First-principles data

[DFT-HSE06] Cl_O in a-InGaZnO₄, oxygen position formerly bound to one gallium (1.92 Å) and three zinc atoms (1.94, 1.99, 2.06 Å) (remark: a learned potential made the glass; not checked against measurements; one site in one model): Fermi level, counted upwards from the conduction band minimum, at which the ion takes two electrons and parts into a neutral O vacancy and a distant ion (charge +1) = 1.01 eV